Within PET-OMat-S (machine-learned potential), Al1 Ba2 Ga1 Pd6(112̄0) surface [R3̄] (6.6 Å film) is found to have an E_surf of 0.86 J m⁻².